Simulation summary

With MS-PBEl, we obtain for the (10-10) face of hexagonal cesium magnesium bromide in P63/mmc (film thickness 19.6 Å) an E_vac − E_VBM of 5.9 eV.
Calculations on a neutral Pd-on-Hf antisite in HfPd4In3 in I4/mmm (32-atom cell, from the pure elements) with PET-OMAD-S (machine-learned potential) yield a formation energy of 1.0 eV.
Calculations on the neutral S vacancy in triclinic Nb5S2 in P-1 (supercell of 28 atoms, under niobium-rich conditions) with r²SCAN yield a formation energy of 1.1 eV.
With r2SCAN+SOC, we obtain for the (001) face of orthorhombic Ca3Ir2Zn3 in Cmcm (film thickness 22.2 Å) a DOS within ~0.2 eV of EF of 0.303 states/eV per atom.
Calculations on the (110) face of monoclinic Co2Hf3Si4 in C2/m (film thickness 10.7 Å) with MACE-MPA-0 (machine-learned potential) yield a surface energy of 2.1 J/m2.
Calculations on the neutral O vacancy (site 2 of 5) in monoclinic Y6TaNbO14 in C2/m (44-atom supercell) with HSE yield a computed max. energy gap near EF of 2.776 eV and a computed ε(lowest unoccupied) − ε(highest occupied) of 1.950 eV.
With r²SCAN, we obtain for a Cu atom occupying a Mg lattice site in trigonal MgAgCl3 in P-31m (1 of 6 replaced) a net spin magnetization integrated over the cell of 0.998 μ_B and a maximum local spin moment of 0.560 μ_B.
With rVV10, we obtain for the (100) face of orthorhombic AuAl in Pnma (film thickness 12.4 Å) a work function φ of 4.6 eV.
With HSE, we obtain for the (010) surface of GdTaO4 in P2/c (10.9 Å film) a magnetization M of 1.2 μ_B/atom.
Calculations on tetragonal MoCo3Ni4 in I4/mmm with HSE (remark: doubtful: it includes the strain energy of another functional's geometry) yield an E_f of 0.0 eV/atom.
With PET-OMAD-S+D3(BJ) (machine-learned potential), we obtain for In2Al5GaTe2Se2S4 in Cm a bulk modulus B0 of 37 GPa.
With WC, we obtain for the (11-20) face of hexagonal TiVMo2N4 in P-6m2 (film thickness 4.2 Å) a work function φ of 3.6 eV.
With HSE, we obtain for neutral Rh on the Mo site in orthorhombic ordered W0.5Mo0.5Rh in Pmm2 (32-atom supercell) a DOS within ~0.4 eV of EF of 0.549 states/eV per atom.
Calculations on tetragonal RhCu in I41/amd with SevenNet-l3i5 (machine-learned potential) yield an E_f of 0.1 eV/atom.
Calculations on the neutral Pb vacancy (site 2 of 4) in orthorhombic ordered PbS0.75Se0.25 in Cmmm (32-atom cell, chemical potentials of the pure elements) with SevenNet-l3i5 (machine-learned potential) yield a formation energy of 1.6 eV.
With vdW-DF-C09, we obtain for a P atom occupying a S lattice site in monoclinic Ag3SF2 in C2/m (1 of 5 replaced) (remark: doubtful: it includes the strain energy of another functional's geometry) a substitutional energy of 1.2 eV.